Simulation summary

According to DFT (PBEsol), selenium substituting for germanium in lithium niobate-type ZnGeO3 (1 of 8 replaced) has an energy of substitution of 4.0 eV.

According to r2SCAN+SOC, sulfur substituting for antimony (site 4 of 6) in trigonal In5AlSb6 in No. 156 (1 of 18 replaced) (remark: doubtful: it includes the strain energy of another functional's geometry) has an energy of substitution of 0.2 eV.

According to PET-OMAD-S (machine-learned potential), cadmium substituting for gallium (site 3 of 4) in rhombohedral Ga4AlPSb4 in No. 160 (1 of 12 replaced) has an energy of substitution of 0.7 eV.

According to DFT (r2SCAN), Mo substituting for Ta (site 3 of 4) in TaW in P-1 (1 in 16) has an energy of substitution of -0.4 eV.

At the hybrid DFT (HSE06) level, phosphorus substituting for sulfur (site 3 of 5) in triclinic Zn7S5Te2 in No. 1 (1 of 10 replaced) (remark: doubtful: it includes the strain energy of another functional's geometry) shows an energy of substitution of 2.3 eV.

At the hybrid DFT (HSE06) level, magnesium substituting for aluminum (next to 3 As and 1 P) in monoclinic In3Al3PAs5 in No. 6 (1 of 6 replaced) shows an energy of substitution of 0.9 eV.

According to SOGGA11, titanium substituting for vanadium in tetragonal VW3Cr4 in No. 123 (1 of 4 replaced) (remark: doubtful: it includes the strain energy of another functional's geometry) has an energy of substitution of 0.1 eV.

According to DFT (LDA), Sc substituting for Cu in Cu3AsS4 in P-43m (1 in 12) (remark: doubtful: it includes the strain energy of another functional's geometry) has an energy of substitution of -2.7 eV.

According to MACE-MPA-0 (machine-learned potential), silver substituting for platinum in rhombohedral PtPd3Al3Si in No. 146 (1 of 4 replaced) has an energy of substitution of 2.2 eV.

At the r2SCAN-L level, nickel substituting for silicon (site 2 of 3) in orthorhombic SrSi6 in No. 63 (1 of 36 replaced) (remark: doubtful: it includes the strain energy of another functional's geometry) shows an energy of substitution of -1.5 eV.

At the r2SCAN+SOC level, Al substituting for Sn in Ti2ZnSn in P4/mmm (1 in 8) shows an energy of substitution of -0.1 eV.

According to DFT (r2SCAN), Ag substituting for Pd (7-fold site) in Sr3PtPd8 in C2/m (1 in 24) has an energy of substitution of 0.3 eV.